First-principles data

formula	system	functional	remark	result
OH-terminated amorphous SiO2 (4.1 OH nm⁻²)	etch step (*O)SiF3 + FNO(g) → *ONO + SiF4(g) (FNO breaking the last Si-O back bond; once the site has reacted with 2 HF), reaction site: Si, initial bonds to F: 1.56, 1.57 and 1.57 Å, to O: 1.60 Å, bond broken: 1.60 Å, cell area: 1.45 nm²	transition-state theory on HSE06-D3(BJ)//r2SCAN+rVV10 with a ωB97M-V cluster correction	r2SCAN+rVV10 missed its lab check on barriers; a lower path may exist; one patch of a glass that a learned potential made; one site of one small amorphous model; the products lie above the transition state; the surface is metastable, as it has a lower form	common logarithm of the rate in s⁻¹ per empty site for crossing the barrier from the gas at 1 Torr and 25 °C 0.4; common logarithm of the rate in s⁻¹ per empty site for crossing the barrier from the gas at 1 Torr and 250 °C 0.9; common logarithm of the rate in s⁻¹ per empty site for crossing the barrier from the gas at 1 Torr and 600 °C 1.3; log base 10 of the per-second reaction rate constant of the adsorbed species at 25 °C 5.5; log base 10 of the per-second reaction rate constant of the adsorbed species at 250 °C 8.0; log base 10 of the per-second reaction rate constant of the adsorbed species at 600 °C 9.4
H-terminated Si(001)-(2×1) with nonrebonded SB steps	reaction SiH3(g) + H* → SiH4(g) (abstraction by a radical) at a surface Si atom at a step's edge, periodic surface cell, 4.73 nm²	transition-state theory on RPBE//r2SCAN+rVV10	r2SCAN+rVV10 missed its lab check on barriers; a barrierless path may exist	lg(r/s⁻¹) per free surface site, gas → TS, 1 Torr, 400 °C 1.7; lg(r/s⁻¹) per free surface site, gas → TS, 1 Torr, 600 °C 2.2; lg(r/s⁻¹) per free surface site, gas → TS, 1 Torr, 800 °C 2.6; lg(r/s⁻¹) per free surface site, gas → TS, 1 Torr, 1000 °C 2.9